DFT results

r2SCAN on HSE06 geometries run on monoclinic hafnia, In–Ta complex (InHf–TaHf), charge -1, spin 1/2, about C1 symmetry, nucleus: O with 1 Ta at 2.02 Å and 2 Hf at 2.07 to 2.12 Å, 2.02 Å from the atom with the most spin (remark: in a test radical the isotropic part was over 25% off the all-electron value) finished: isotropic ¹⁷O HFCC = 0.67 MHz, anisotropic ¹⁷O hyperfine coupling constant b (A∥ = a + 2b) = -2.66 MHz
PBEsol on HSE06 geometries run on theta-Al2O3 (space group C2/m), Mg on Al's site next to interstitial H, charge -1, spin 1/2, on the Al site with 6 O at a mean 1.93 Å, about C1 symmetry, nucleus: O with 3 Al at 1.79 to 1.95 Å and 1 Mg at 2.07 Å, 2.3 Å from the atom with the most spin (remark: this charge is never the stable one) finished: isotropic ¹⁷O HFCC = -30.7 MHz, anisotropic ¹⁷O hyperfine coupling constant b (A∥ = a + 2b) = -5.63 MHz, electric quadrupole interaction constant eQV_zz/h of O-17 = 2.23 MHz, Voronoi atomic spin population ρ = 0.035 electrons
r2SCAN on HSE06 geometries run on monoclinic zirconium dioxide (space group P2_1/c, #14), Al–Ge complex (AlZr–GeZr), charge 0, spin 1/2, about C1 symmetry, nucleus: O with 1 Al at 1.96 Å and 2 Zr at 2.02 to 2.04 Å, 2.5 Å from the atom with the most spin (remark: a lower, rearranged state exists; in a test radical the isotropic part was over 25% off the all-electron value) finished: isotropic ¹⁷O HFCC = -10.8 MHz, anisotropic ¹⁷O hyperfine coupling constant b (A∥ = a + 2b) = -9.31 MHz
DD-PBE0 on HSE06 geometries run on HZO (space group Pc, #7), Al–vacancy complex (AlZr–VO), polar orthorhombic phase, Hf and Zr in alternate (001) planes, charge 0, spin 1/2, on the O site with 2 Hf and 2 Zr at a mean 2.19 Å, about C1 symmetry, nucleus: O with 2 Hf at 2.04 to 2.17 Å and 1 Zr at 2.11 Å, 3.5 Å from the atom with the most spin finished: isotropic ¹⁷O HFCC = -5.74 MHz, anisotropic ¹⁷O hyperfine coupling constant b (A∥ = a + 2b) = -2.10 MHz, electric quadrupole interaction constant eQV_zz/h of O-17 = 1.72 MHz, Voronoi atomic spin population ρ = 0.025 electrons
PBEsol on HSE06 geometries run on magnesia, Sc–Sc complex (ScMg–ScMg), charge +1, spin 1/2, about D2h symmetry, nucleus: O with 6 Mg at 2.06 to 2.11 Å, 4.73 Å from the atom with the most spin, mean of 4 alike finished: isotropic ¹⁷O HFCC = -1.43 MHz, anisotropic ¹⁷O hyperfine coupling constant b (A∥ = a + 2b) = -0.10 MHz, electric quadrupole interaction constant eQV_zz/h of O-17 = 0.09 MHz, Voronoi atomic spin population ρ = 0.001 electrons